With PBEsol, we obtain for MnRh5Au2 (space group I4/mmm, tetragonal) (remark: not the ground state; without LO-TO splitting) a highest phonon wavenumber at q = 0 (without LO–TO splitting) of 257 cm⁻¹.

With PET-OMat-S (machine-learned potential), we obtain for beta-uranium disilicide (space group P6/mmm, hexagonal) (+2% biaxial strain in the (10-10) plane) (remark: without LO-TO splitting) a highest phonon wavenumber at q = 0 (without LO–TO splitting) of 460 cm⁻¹.

With MACE-MPA-0 (machine-learned potential), we obtain for Ga5AsSe4 (space group Immm, orthorhombic) (remark: without LO-TO splitting) a highest phonon wavenumber at q = 0 (without LO–TO splitting) of 141 cm⁻¹.

With r²SCAN, we obtain for cubic Laves phase YCo2 (space group Fd-3m, cubic) (remark: without LO-TO splitting) a highest phonon wavenumber at q = 0 (without LO–TO splitting) of 245 cm⁻¹.

With PET-OMat-S (machine-learned potential), we obtain for Pb3P4 (space group P-43m, cubic) (remark: without LO-TO splitting) a highest phonon wavenumber at q = 0 (without LO–TO splitting) of 275 cm⁻¹.

Calculations on C18H10Cl2N2O4 (space group P21/c, monoclinic) (at 6 GPa) with r²SCAN+D3(BJ) (remark: without LO-TO splitting) yield a highest phonon wavenumber at q = 0 (without LO–TO splitting) of 3307 cm⁻¹.

Calculations on Nb5CrC3N3 (space group P3m1, trigonal) with PET-OMat-S (machine-learned potential) (remark: without LO-TO splitting) yield a highest phonon wavenumber at q = 0 (without LO–TO splitting) of 678 cm⁻¹.

With PBEsol, we obtain for Cr3FeS4 (space group I-42m) (remark: doubtful; without LO-TO splitting) a highest phonon wavenumber at q = 0 (without LO–TO splitting) of 374 cm⁻¹.

Calculations on Sc3CoGa3Ge2 (space group P-62m, hexagonal) with MACE-MPA-0 (machine-learned potential) (remark: without LO-TO splitting) yield a highest phonon wavenumber at q = 0 (without LO–TO splitting) of 230 cm⁻¹.

Calculations on Al2PoTe2 (space group Imm2, orthorhombic) with optB88-vdW (remark: without LO-TO splitting) yield a highest phonon wavenumber at q = 0 (without LO–TO splitting) of 322 cm⁻¹.

With LDA, we obtain for PbZnTe2 (space group R3m, rhombohedral) (remark: without LO-TO splitting) a highest phonon wavenumber at q = 0 (without LO–TO splitting) of 210 cm⁻¹.

Calculations on HfNi4Au (space group F-43m, cubic) with SevenNet-l3i5 (machine-learned potential) (remark: without LO-TO splitting) yield a highest phonon wavenumber at q = 0 (without LO–TO splitting) of 337 cm⁻¹.

With rVV10, we obtain for C4Cl3CoO4Ge (space group R3, rhombohedral) (at 1.5 GPa) (remark: without LO-TO splitting) a highest phonon wavenumber at q = 0 (without LO–TO splitting) of 2091 cm⁻¹.

With HSE06, we obtain for YLuIn2Al4 (space group P4/mmm, tetragonal) (remark: without LO-TO splitting) a highest phonon wavenumber at q = 0 (without LO–TO splitting) of 274 cm⁻¹.

With PBEsol, we obtain for Cs2HI (space group P4/mbm, tetragonal) (+1% biaxial strain in the (001) plane, other dimensions held) (remark: without LO-TO splitting) a highest phonon wavenumber at q = 0 (without LO–TO splitting) of 606 cm⁻¹.

With PET-OMat-S (machine-learned potential), we obtain for Hf2InSi2 (space group Immm, orthorhombic) (remark: without LO-TO splitting) a highest phonon wavenumber at q = 0 (without LO–TO splitting) of 442 cm⁻¹.

With PBEsol, we obtain for Sr4Al5La (space group P4/mmm, tetragonal) (remark: without LO-TO splitting) a highest phonon wavenumber at q = 0 (without LO–TO splitting) of 194 cm⁻¹.

With PBEsol, we obtain for MgTaRuCu (space group F-43m, cubic) (remark: without LO-TO splitting) a highest phonon wavenumber at q = 0 (without LO–TO splitting) of 315 cm⁻¹.

With PET-OMAD-S+D3(BJ) (machine-learned potential), we obtain for AgSbS16F6 (space group C2/c) (at 0.5 GPa) (remark: without LO-TO splitting) a highest phonon wavenumber at q = 0 (without LO–TO splitting) of 621 cm⁻¹.

Calculations on CoGa2Al6 (space group P-62m, hexagonal) with PBEsol (remark: without LO-TO splitting) yield a highest phonon wavenumber at q = 0 (without LO–TO splitting) of 325 cm⁻¹.

Calculations on Bi2S2Te (space group I4/mmm, tetragonal) with PET-OMAD-S (machine-learned potential) (remark: without LO-TO splitting) yield a highest phonon wavenumber at q = 0 (without LO–TO splitting) of 279 cm⁻¹.

With PET-MAD-S 1.6 (machine-learned potential), we obtain for In5GaAl2N4As4 (space group Pm, monoclinic) (remark: without LO-TO splitting) a highest phonon wavenumber at q = 0 (without LO–TO splitting) of 700 cm⁻¹.

With r²SCAN+D3(BJ), we obtain for CH3SiNO (space group Pnma, orthorhombic) (at 4 GPa) (remark: without LO-TO splitting) a highest phonon wavenumber at q = 0 (without LO–TO splitting) of 2385 cm⁻¹.

With MACE-MPA-0 (machine-learned potential), we obtain for CaNi2AlAs (space group I-4m2, tetragonal) (remark: without LO-TO splitting) a highest phonon wavenumber at q = 0 (without LO–TO splitting) of 264 cm⁻¹.

With r²SCAN, we obtain for ScHfP2 (space group R-3m, rhombohedral) (remark: without LO-TO splitting) a highest phonon wavenumber at q = 0 (without LO–TO splitting) of 367 cm⁻¹.

Calculations on La3Ru2Zn4 (space group C2/m) with PBEsol (remark: without LO-TO splitting) yield a highest phonon wavenumber at q = 0 (without LO–TO splitting) of 207 cm⁻¹.

Calculations on Ti4FePd3 (space group P4/mmm, tetragonal) with SevenNet-0 (machine-learned potential) (remark: without LO-TO splitting) yield a highest phonon wavenumber at q = 0 (without LO–TO splitting) of 255 cm⁻¹.

With PET-OMat-S (machine-learned potential), we obtain for Mn4FePtNi4 (space group P4mm, tetragonal) (remark: doubtful: it relaxed to a cell whose proportions differ from the given one's by over 8%; without LO-TO splitting) a highest phonon wavenumber at q = 0 (without LO–TO splitting) of 261 cm⁻¹.

Calculations on CsScH2P2O8 (space group P21/c) with r²SCAN+D3(BJ) (remark: without LO-TO splitting) yield a highest phonon wavenumber at q = 0 (without LO–TO splitting) of 3592 cm⁻¹.

Calculations on Sc5Co4Pb (space group P4/mmm, tetragonal) with PET-OMat-S (machine-learned potential) (remark: without LO-TO splitting) yield a highest phonon wavenumber at q = 0 (without LO–TO splitting) of 303 cm⁻¹.

Calculations on La2AlGaO6 (space group R-3, rhombohedral) with PBEsol (remark: without LO-TO splitting) yield a highest phonon wavenumber at q = 0 (without LO–TO splitting) of 729 cm⁻¹.

Calculations on C12H16Cl2CuN4O8 (space group P-1, triclinic) with rVV10 (remark: without LO-TO splitting) yield a highest phonon wavenumber at q = 0 (without LO–TO splitting) of 3368 cm⁻¹.